DFT results

Within DFT (r2SCAN), the (010) surface of Ga4NP2As in Cm (film 5.6 angstroms in thickness) is found to have an electron affinity of 4.62 eV. The (010) surface of SrScCuTe3 in P21/m (6.3 Å film) was studied in HSEsol, where its electron affinity equals 3.57 eV. The (110) surface of V2HfO6 in C2/m (film 9.7 angstroms in thickness) was studied in DFT (r2SCAN), where its electron affinity equals 4.39 eV. Within DFT (r2SCAN), the (10-10) surface of MgSr2S3 in P-3m1 (film 14.0 angstroms in thickness) is found to have an electron affinity of 2.47 eV. The (11-20) surface of InGaNAs in R3m (5.6 Å film) was studied in DFT-PBEsol, where its electron affinity equals 4.62 eV. Within hybrid DFT (HSE06), the (010) surface of SnGeSeTe in R3m (film 8.3 angstroms in thickness) is found to have an electron affinity of 3.89 eV. Within HISS+SOC, a two-dimensional (2D) nanosheet of Bi2Sb2Se3Te3 in P2/m (2 layers thick) is found to have an electron affinity of 5.17 eV. Within DFT (r2SCAN), the (110) surface of AgMgCl3 in P21/m (film 13.1 angstroms in thickness) is found to have an electron affinity of 3.74 eV. A two-dimensional (2D) nanosheet of BiSb2GaTe6 in P1 (2 layers thick) was studied in rVV10, where its electron affinity equals 4.71 eV. The (110) surface of ZnV2O6 in Amm2 (7.4 Å film) was studied in vdW-DF-cx, where its electron affinity equals 5.70 eV. Within hybrid DFT (HSE06), the (100) surface of ZnCa4O5 in I4 (film 11.0 angstroms in thickness) is found to have an electron affinity of 1.15 eV. Within WC, the (010) surface of AgLaSrSTe2 in Cmcm (film 7.2 angstroms in thickness) is found to have an electron affinity of 2.62 eV. The (111) surface of K2PtCl6-type HfRb2Cl6 (film 5.8 angstroms in thickness) was studied in DFT-PBEsol, where its electron affinity equals 2.72 eV. The (010) surface of CdAg2SiS3Te in Cm (film 7.9 angstroms in thickness) was studied in TM, where its electron affinity equals 4.09 eV. Within BLYP, the (001) surface of TaCa3N3 in Cmcm (film 7.6 angstroms in thickness) is found to have an electron affinity of 1.83 eV. The (100) surface of Zn2CdO3 in I-4m2 (film 9.9 angstroms in thickness) was studied in HISS, where its electron affinity equals 4.19 eV. Within DFT-PBEsol, the (010) surface of Ba2Au2Sn in Immm (6.4 Å film) is found to have an electron affinity of 2.95 eV. Within hybrid DFT (HSE06), the (11-20) surface of PbMnTeO6 in P312 (film 10.2 angstroms in thickness) (remark: not the ground state) is found to have an electron affinity of 4.92 eV. Within hybrid DFT (HSE06), the (11-20) surface of CdYCsBr6 in P312 (film 7.2 angstroms in thickness) is found to have an electron affinity of 2.89 eV. The (10-10) surface of LiSbF6 in R-3 (film 4.5 angstroms in thickness) was studied in DFT-PBEsol, where its electron affinity equals 6.52 eV. Within LAK, the (010) surface of HfPbO3 in P21/m (film 6.9 angstroms in thickness) is found to have an electron affinity of 2.28 eV. The (100) surface of Sn2Pb3SSe4 in I4/mmm (film 8.5 angstroms in thickness) was studied in optPBE-vdW, where its electron affinity equals 3.76 eV. Within r2SCAN+rVV10, a two-dimensional (2D) nanosheet of PbIn2F4 in I4/mmm (2 layers thick) is found to have an electron affinity of 3.52 eV. The (010) surface of Ga2HgSe2 in C2/m (film 3.7 angstroms in thickness) was studied in hybrid DFT (HSE06), where its electron affinity equals 3.54 eV. Within DFT (r2SCAN), the (010) surface of GaAgS2 in Pmn21 (film 15.8 angstroms in thickness) is found to have an electron affinity of 4.88 eV. The (010) surface of SrAuSbSe3 in P21/m (6.0 Å film) was studied in DFT-PBEsol, where its electron affinity equals 3.86 eV. Within DFT (r2SCAN), the (010) surface of Mn2Ag2AlS6 in C2/m (10.1 Å film) is found to have an electron affinity of 5.30 eV. Within DFT (r2SCAN), a two-dimensional (2D) nanosheet of ordered MoTe1.5Se0.5 (remark: doubtful) is found to have an electron affinity of 3.79 eV. The (11-20) surface of B8 MgTe (film 12.5 angstroms in thickness) was studied in hybrid DFT (HSE06), where its electron affinity equals 3.84 eV. The (100) surface of CsTl2NbTe4 in I-42m (16.4 Å film) was studied in optB88-vdW, where its electron affinity equals 4.01 eV. Within DFT (r2SCAN), the (110) surface of ordered Mg0.5Zn0.5Se in I-42d (film 4.1 angstroms in thickness) is found to have an electron affinity of 3.10 eV. The (110) surface of Cd2OTe in I-42d (film 4.1 angstroms in thickness) was studied in hybrid DFT (HSE06), where its electron affinity equals 3.45 eV.